First-principles data

1. InGa4AlSb6 (space group P3m1): SevenNet-l3i5 (machine-learned potential) atomic volume 31.1 Å^3/atom
2. TaMoS3Se (space group P3m1): LDA DOS near EF (about ±0.2 eV) 0.437 states/eV per atom
3. NbPbO₃ (space group Pm-3m): PBE DOS near EF (about ±0.2 eV) 0.392 states/eV per atom
4. cubic perovskite magnesium metastannate: PBE polycrystalline shear modulus in the Voigt-Reuss-Hill approximation 70.24 GPa, E_Hill 183.1 GPa, elastic stiffness constant C11 298.3 GPa, elastic stiffness constant C12 84.06 GPa, elastic stiffness constant C44 52.62 GPa
5. Zn₅CdMg₂O₈ (space group Cm), +1% biaxial strain in the (001) plane: HSE06@PBE computed bandgap 2.49 eV
6. InAg₄Ge (space group P-6m2): PBEsol (remark: doubtful: it includes the strain energy of another functional's geometry) ΔEf 0.09 eV atom⁻¹
7. hafnium titanate (space group I-4m2), -0.8% biaxial strain in the (001) plane: MACE-MPA-0 (machine-learned potential) lowest q = 0 optical phonon frequency ν_opt (minus sign if imaginary) -117.9 cm⁻¹
8. CSi₁₃ (space group R3): PET-OMAD-S (machine-learned potential) lowest q = 0 optical phonon frequency ν_opt (minus sign if imaginary) 151.7 cm⁻¹